{"compound": "gaseous PhCN", "system": "name: benzonitrile", "method": "binary-encounter-Bethe (BEB) theory on Hartree-Fock orbitals with an ωB97M-V threshold", "remark": "not checked against measurements", "electron-impact TICS at 70 eV [Å²]": 14.4, "electron-impact TICS at 100 eV [Å²]": 14.2, "electron-impact TICS at 200 eV [Å²]": 11.4, "electron-impact TICS at 500 eV [Å²]": 6.79, "electron-impact TICS at 1000 eV [Å²]": 4.14}
{"compound": "gaseous RhI2", "system": "name: rhodium diiodide", "method": "binary-encounter-Bethe (BEB) theory on Hartree-Fock orbitals with an ωB97M-V threshold", "remark": "not checked against measurements; Hartree-Fock's electronic state may differ from DFT's; a ground state's spin is unsure", "electron-impact TICS at 70 eV [Å²]": 14.6, "electron-impact TICS at 100 eV [Å²]": 13.6, "electron-impact TICS at 200 eV [Å²]": 10.2, "electron-impact TICS at 500 eV [Å²]": 5.80, "electron-impact TICS at 1000 eV [Å²]": 3.48}
{"compound": "gaseous MgCpBr", "system": "name: bromo(cyclopentadienyl)magnesium", "method": "binary-encounter-Bethe (BEB) theory on Hartree-Fock orbitals with an ωB97M-V threshold", "remark": "not checked against measurements", "electron-impact TICS at 70 eV [Å²]": 16.9, "electron-impact TICS at 100 eV [Å²]": 16.1, "electron-impact TICS at 200 eV [Å²]": 12.4, "electron-impact TICS at 500 eV [Å²]": 7.08, "electron-impact TICS at 1000 eV [Å²]": 4.25}
{"compound": "gaseous SeHBr", "system": "name: bromohydridoselenium", "method": "binary-encounter-Bethe (BEB) theory on Hartree-Fock orbitals with an ωB97M-V threshold", "remark": "not checked against measurements", "electron-impact TICS at 70 eV [Å²]": 8.53, "electron-impact TICS at 100 eV [Å²]": 7.91, "electron-impact TICS at 200 eV [Å²]": 5.84, "electron-impact TICS at 500 eV [Å²]": 3.24, "electron-impact TICS at 1000 eV [Å²]": 1.91}
{"compound": "gaseous TiCp(OH)3", "system": "name: (cyclopentadienyl)trihydroxotitanium", "method": "binary-encounter-Bethe (BEB) theory on Hartree-Fock orbitals with an ωB97M-V threshold", "remark": "not checked against measurements; Hartree-Fock's electronic state may differ from DFT's", "electron-impact TICS at 70 eV [Å²]": 18.2, "electron-impact TICS at 100 eV [Å²]": 18.2, "electron-impact TICS at 200 eV [Å²]": 15.2, "electron-impact TICS at 500 eV [Å²]": 9.23, "electron-impact TICS at 1000 eV [Å²]": 5.69}
{"compound": "gaseous AlMe2(OtBu)", "system": "name: (tert-butoxo)dimethylaluminium", "method": "binary-encounter-Bethe (BEB) theory on Hartree-Fock orbitals with an ωB97M-V threshold", "remark": "not checked against measurements", "electron-impact TICS at 70 eV [Å²]": 20.5, "electron-impact TICS at 100 eV [Å²]": 20.0, "electron-impact TICS at 200 eV [Å²]": 15.9, "electron-impact TICS at 500 eV [Å²]": 9.32, "electron-impact TICS at 1000 eV [Å²]": 5.64}
{"compound": "gaseous RuH(CO)", "system": "name: carbonylhydridoruthenium", "method": "binary-encounter-Bethe (BEB) theory on Hartree-Fock orbitals with an ωB97M-V threshold", "remark": "not checked against measurements; Hartree-Fock's electronic state may differ from DFT's", "electron-impact TICS at 70 eV [Å²]": 9.23, "electron-impact TICS at 100 eV [Å²]": 9.12, "electron-impact TICS at 200 eV [Å²]": 7.51, "electron-impact TICS at 500 eV [Å²]": 4.57, "electron-impact TICS at 1000 eV [Å²]": 2.81}
{"compound": "gaseous GeCl3(NHMe)", "system": "name: trichloro(methylamino)germane", "method": "binary-encounter-Bethe (BEB) theory on Hartree-Fock orbitals with an ωB97M-V threshold", "remark": "not checked against measurements", "electron-impact TICS at 70 eV [Å²]": 16.4, "electron-impact TICS at 100 eV [Å²]": 15.9, "electron-impact TICS at 200 eV [Å²]": 12.5, "electron-impact TICS at 500 eV [Å²]": 7.23, "electron-impact TICS at 1000 eV [Å²]": 4.35}
{"compound": "gaseous MoCl5(AsH3)", "system": "name: (arsine)pentachloromolybdenum", "method": "binary-encounter-Bethe (BEB) theory on Hartree-Fock orbitals with an ωB97M-V threshold", "remark": "not checked against measurements; its ionization threshold is unsure; Hartree-Fock's electronic state may differ from DFT's", "electron-impact TICS at 70 eV [Å²]": 23.5, "electron-impact TICS at 100 eV [Å²]": 22.6, "electron-impact TICS at 200 eV [Å²]": 17.6, "electron-impact TICS at 500 eV [Å²]": 10.1, "electron-impact TICS at 1000 eV [Å²]": 6.10}
{"compound": "gaseous SiF2(NHtBu)", "system": "name: (tert-butylamido)difluorosilicon", "method": "binary-encounter-Bethe (BEB) theory on Hartree-Fock orbitals with an ωB97M-V threshold", "remark": "not checked against measurements", "electron-impact TICS at 70 eV [Å²]": 16.0, "electron-impact TICS at 100 eV [Å²]": 16.0, "electron-impact TICS at 200 eV [Å²]": 13.3, "electron-impact TICS at 500 eV [Å²]": 8.07, "electron-impact TICS at 1000 eV [Å²]": 4.97}
{"compound": "gaseous TeCl(SH)", "system": "name: chloro(sulfanyl)tellurium", "method": "binary-encounter-Bethe (BEB) theory on Hartree-Fock orbitals with an ωB97M-V threshold", "remark": "not checked against measurements", "electron-impact TICS at 70 eV [Å²]": 11.9, "electron-impact TICS at 100 eV [Å²]": 11.1, "electron-impact TICS at 200 eV [Å²]": 8.21, "electron-impact TICS at 500 eV [Å²]": 4.56, "electron-impact TICS at 1000 eV [Å²]": 2.70}
{"compound": "gaseous SiEt4", "system": "name: tetraethylsilane", "method": "binary-encounter-Bethe (BEB) theory on Hartree-Fock orbitals with an ωB97M-V threshold", "remark": "not checked against measurements", "electron-impact TICS at 70 eV [Å²]": 25.9, "electron-impact TICS at 100 eV [Å²]": 25.0, "electron-impact TICS at 200 eV [Å²]": 19.5, "electron-impact TICS at 500 eV [Å²]": 11.3, "electron-impact TICS at 1000 eV [Å²]": 6.80}
{"compound": "gaseous VOF", "system": "name: fluorooxovanadium", "method": "binary-encounter-Bethe (BEB) theory on Hartree-Fock orbitals with an ωB97M-V threshold", "remark": "not checked against measurements; Hartree-Fock's electronic state may differ from DFT's", "electron-impact TICS at 70 eV [Å²]": 5.78, "electron-impact TICS at 100 eV [Å²]": 6.01, "electron-impact TICS at 200 eV [Å²]": 5.35, "electron-impact TICS at 500 eV [Å²]": 3.47, "electron-impact TICS at 1000 eV [Å²]": 2.20}
{"compound": "gaseous CuCl(OH2)", "system": "name: aquachlorocopper", "method": "binary-encounter-Bethe (BEB) theory on Hartree-Fock orbitals with an ωB97M-V threshold", "remark": "not checked against measurements; its ionization threshold is unsure; Hartree-Fock's electronic state may differ from DFT's", "electron-impact TICS at 70 eV [Å²]": 8.92, "electron-impact TICS at 100 eV [Å²]": 9.01, "electron-impact TICS at 200 eV [Å²]": 7.82, "electron-impact TICS at 500 eV [Å²]": 5.11, "electron-impact TICS at 1000 eV [Å²]": 3.27}
{"compound": "gaseous SbS2", "system": "name: antimony disulfide", "method": "binary-encounter-Bethe (BEB) theory on Hartree-Fock orbitals with an ωB97M-V threshold", "remark": "not checked against measurements; its ionization threshold is unsure", "electron-impact TICS at 70 eV [Å²]": 11.5, "electron-impact TICS at 100 eV [Å²]": 10.6, "electron-impact TICS at 200 eV [Å²]": 7.69, "electron-impact TICS at 500 eV [Å²]": 4.22, "electron-impact TICS at 1000 eV [Å²]": 2.49}
{"compound": "gaseous ReI5", "system": "name: rhenium pentaiodide", "method": "binary-encounter-Bethe (BEB) theory on Hartree-Fock orbitals with an ωB97M-V threshold", "remark": "not checked against measurements; its ionization threshold is unsure; Hartree-Fock's electronic state may differ from DFT's", "electron-impact TICS at 70 eV [Å²]": 29.3, "electron-impact TICS at 100 eV [Å²]": 26.9, "electron-impact TICS at 200 eV [Å²]": 19.7, "electron-impact TICS at 500 eV [Å²]": 10.9, "electron-impact TICS at 1000 eV [Å²]": 6.45}
{"compound": "gaseous GaBr", "system": "name: gallium monobromide", "method": "binary-encounter-Bethe (BEB) theory on Hartree-Fock orbitals with an ωB97M-V threshold", "remark": "not checked against measurements", "electron-impact TICS at 70 eV [Å²]": 7.48, "electron-impact TICS at 100 eV [Å²]": 6.99, "electron-impact TICS at 200 eV [Å²]": 5.34, "electron-impact TICS at 500 eV [Å²]": 3.18, "electron-impact TICS at 1000 eV [Å²]": 1.98}
{"compound": "gaseous ZrPhCl3", "system": "name: trichloro(phenyl)zirconium", "method": "binary-encounter-Bethe (BEB) theory on Hartree-Fock orbitals with an ωB97M-V threshold", "remark": "not checked against measurements; Hartree-Fock's electronic state may differ from DFT's", "electron-impact TICS at 70 eV [Å²]": 24.5, "electron-impact TICS at 100 eV [Å²]": 23.8, "electron-impact TICS at 200 eV [Å²]": 18.8, "electron-impact TICS at 500 eV [Å²]": 11.0, "electron-impact TICS at 1000 eV [Å²]": 6.63}
{"compound": "gaseous AlH2(NMe2)", "system": "name: (dimethylamido)dihydridoaluminium", "method": "binary-encounter-Bethe (BEB) theory on Hartree-Fock orbitals with an ωB97M-V threshold", "remark": "not checked against measurements", "electron-impact TICS at 70 eV [Å²]": 11.6, "electron-impact TICS at 100 eV [Å²]": 11.1, "electron-impact TICS at 200 eV [Å²]": 8.62, "electron-impact TICS at 500 eV [Å²]": 4.97, "electron-impact TICS at 1000 eV [Å²]": 2.99}
{"compound": "gaseous Co(SiCl3)(CO)4", "system": "name: tetracarbonyl(trichlorosilyl)cobalt", "method": "binary-encounter-Bethe (BEB) theory on Hartree-Fock orbitals with an ωB97M-V threshold", "remark": "not checked against measurements; its ionization threshold is unsure; Hartree-Fock's electronic state may differ from DFT's", "electron-impact TICS at 70 eV [Å²]": 22.4, "electron-impact TICS at 100 eV [Å²]": 22.8, "electron-impact TICS at 200 eV [Å²]": 19.4, "electron-impact TICS at 500 eV [Å²]": 12.1, "electron-impact TICS at 1000 eV [Å²]": 7.56}
{"compound": "gaseous Si(OEt)2", "system": "name: diethoxosilicon", "method": "binary-encounter-Bethe (BEB) theory on Hartree-Fock orbitals with an ωB97M-V threshold", "remark": "not checked against measurements", "electron-impact TICS at 70 eV [Å²]": 16.1, "electron-impact TICS at 100 eV [Å²]": 15.9, "electron-impact TICS at 200 eV [Å²]": 12.9, "electron-impact TICS at 500 eV [Å²]": 7.66, "electron-impact TICS at 1000 eV [Å²]": 4.66}
{"compound": "gaseous Ga(OEt)2", "system": "name: diethoxogallium", "method": "binary-encounter-Bethe (BEB) theory on Hartree-Fock orbitals with an ωB97M-V threshold", "remark": "not checked against measurements", "electron-impact TICS at 70 eV [Å²]": 16.1, "electron-impact TICS at 100 eV [Å²]": 16.1, "electron-impact TICS at 200 eV [Å²]": 13.3, "electron-impact TICS at 500 eV [Å²]": 8.18, "electron-impact TICS at 1000 eV [Å²]": 5.09}
{"compound": "gaseous BiH2", "system": "name: bismuth dihydride", "method": "binary-encounter-Bethe (BEB) theory on Hartree-Fock orbitals with an ωB97M-V threshold", "remark": "not checked against measurements", "electron-impact TICS at 70 eV [Å²]": 5.98, "electron-impact TICS at 100 eV [Å²]": 5.33, "electron-impact TICS at 200 eV [Å²]": 3.75, "electron-impact TICS at 500 eV [Å²]": 2.01, "electron-impact TICS at 1000 eV [Å²]": 1.17}
{"compound": "gaseous InF(NH2)", "system": "name: amidofluoroindium", "method": "binary-encounter-Bethe (BEB) theory on Hartree-Fock orbitals with an ωB97M-V threshold", "remark": "not checked against measurements", "electron-impact TICS at 70 eV [Å²]": 7.11, "electron-impact TICS at 100 eV [Å²]": 7.25, "electron-impact TICS at 200 eV [Å²]": 6.30, "electron-impact TICS at 500 eV [Å²]": 4.04, "electron-impact TICS at 1000 eV [Å²]": 2.55}